Calculated properties

Compound & Space group & System & Theory & Result \\
\hline
rhombohedral ordered Cd0.4Mg0.6S0.4Te0.6 & #160 & +1% biaxial strain in the (0001) plane & HSE & lowest ω_opt(Γ) (< 0 if imaginary) 25.41 cm-1 \\
ZrTa3B4 & Pmm2 & - & PET-OMat-S (machine-learned potential) & lowest ω_opt(Γ) (< 0 if imaginary) 120.4 cm-1 \\
tetragonal CaTiPt2Al & #119 & - & MACE-MPA-0 (machine-learned potential) & lowest ω_opt(Γ) (< 0 if imaginary) 90.13 cm-1 \\
rhombohedral BeHg2ZnTe4 & #160 & +2.4% biaxial strain in the (10-10) plane & r²SCAN & lowest ω_opt(Γ) (< 0 if imaginary) 18.69 cm-1 \\
Rb2TaCl3F & Immm & - & r²SCAN & lowest ω_opt(Γ) (< 0 if imaginary) 38.28 cm-1 \\
tetragonal ordered PbS0.25Se0.75 & #123 & - & r²SCAN & lowest ω_opt(Γ) (< 0 if imaginary) -47.02 cm-1 \\
tetragonal La2NbAsO8 & #119 & +2% biaxial strain in the (100) plane & r²SCAN & lowest ω_opt(Γ) (< 0 if imaginary) 96.82 cm-1; average electronic part of the relative permittivity 3.551; n_avg (long-wavelength limit, mean over directions) 1.884 \\
AgIn4AlSe8 & P-42m & - & r²SCAN & lowest ω_opt(Γ) (< 0 if imaginary) 33.99 cm-1 \\
trigonal Ba3Al2MoO9 & #164 & - & r²SCAN & lowest ω_opt(Γ) (< 0 if imaginary) 82.38 cm-1 \\
orthorhombic In4BAs5 & #44 & - & SevenNet-l3i5 (machine-learned potential) & lowest ω_opt(Γ) (< 0 if imaginary) 44.06 cm-1 \\
cubic Fe2NiGa & #216 & - & PET-OMat-S (machine-learned potential) & lowest ω_opt(Γ) (< 0 if imaginary) 207.9 cm-1 \\
orthorhombic Be4SO3 & #38 & +1% biaxial strain in the (001) plane & r²SCAN+D3(BJ) & lowest ω_opt(Γ) (< 0 if imaginary) 142.3 cm-1; average electronic part of the relative permittivity 3.643; n_avg (long-wavelength limit, mean over directions) 1.909 \\
LaNbO4 & I41/a & - & r²SCAN & lowest ω_opt(Γ) (< 0 if imaginary) 87.67 cm-1 \\
rhombohedral InAu2Sb & #166 & +0.8% uniaxial strain along [1-100] & r²SCAN & lowest ω_opt(Γ) (< 0 if imaginary) 79.55 cm-1 \\
rhombohedral ordered YSc0.5Ga0.5N2 & #160 & - & GGA-PBEsol & lowest ω_opt(Γ) (< 0 if imaginary) 77.87 cm-1 \\
rhombohedral VFe4AlSi2 & #166 & - & PET-OMat-S (machine-learned potential) & lowest ω_opt(Γ) (< 0 if imaginary) 196.2 cm-1 \\
orthorhombic ordered Ga0.5Al0.5As0.75Sb0.25 & #35 & +1% uniaxial strain along [010] & r²SCAN & lowest ω_opt(Γ) (< 0 if imaginary) 73.57 cm-1 \\
monoclinic In2Al2N3P & #8 & - & BEEF-vdW & lowest ω_opt(Γ) (< 0 if imaginary) 87.69 cm-1 \\
MoRuNi2 & I4/mmm & - & PET-OMat-S (machine-learned potential) & lowest ω_opt(Γ) (< 0 if imaginary) 111.7 cm-1 \\
hexagonal NaCdP & #194 & - & PET-OMat-S (machine-learned potential) & lowest ω_opt(Γ) (< 0 if imaginary) -65.55 cm-1 \\
InAl3N2As2 & P3m1 & +2.4% shear strain between [1-100] and [11-20] & GGA-PBEsol & lowest ω_opt(Γ) (< 0 if imaginary) 50.14 cm-1 \\
trigonal Co7Al2 & #164 & - & PET-OMat-S (machine-learned potential) & lowest ω_opt(Γ) (< 0 if imaginary) 117.4 cm-1 \\
tetragonal Hf5Ni3 & #123 & - & r²SCAN & lowest ω_opt(Γ) (< 0 if imaginary) 36.86 cm-1 \\
orthorhombic Zr2Nb2CB3 & #65 & - & GGA-PBEsol & lowest ω_opt(Γ) (< 0 if imaginary) 190.2 cm-1; electron-phonon coupling parameter 0.234; mean free path of electrons at 300 K 18.46 nm \\